Q: What does EAM (force field) give for Pd₅Pt(100) (C2/m) (9.0 Å slab)?
A: The surface energy σ is 1.64 J/m^2.

Q: What does r2SCAN+D3(BJ) give for BiSbTe3 (P21/m)?
A: The a-axis lattice constant is 7.517 Å, the unit-cell parameter b is 4.334 Å, the unit cell dimension c is 10.72 Å, the ρ is 6.978 g/cm³, the mean nearest-neighbour distance is 3.018 Å and the lattice parameter β (conventional cell) is 103.4 deg.

Task: estimate the r2SCAN result for MgHgGa2Al2S6Se2 (P1).
Answer: ρ 3.918 g/cm³, mean nearest-neighbour distance 2.317 Å, a-axis lattice constant 6.518 Å, unit-cell parameter b 6.546 Å, unit cell dimension c 7.888 Å and mean separation ⟨d⟩ between mercury and its 4 closest neighbors 2.589 Å

Q: What does r2SCAN+D3(BJ) give for an As dopant on a S site (next to 3 Nb) in MoNbS₂Se₂ (Imm2) (substituted fraction x = 1/8)?
A: The density of states N(E) averaged over approximately EF ± 0.4 eV is 0.370 states/eV per atom.

Task: estimate the LDA result for CuBaAs(001) (P2₁3) (13.2 Å slab) (remark: doubtful: it includes the strain energy of another functional's geometry).
Answer: surface energy σ 0.76 J/m^2

Task: estimate the PBEsol result for Y5SbBi4 (I4/m).
Answer: formation energy -1.01 eV/atom

Task: estimate the r2SCAN+D3(BJ) result for a neutral native Hf interstitial in TaZr₂Hf₂Se₁₀ (P-3m1) (45-atom supercell, referenced to the pure elements).
Answer: ΔEf -0.62 eV

Q: What does HSE06 give for SnGeTe₂(010) (Cm) (10.7 Å slab)?
A: The calculated minimum direct band gap is 0.836 eV.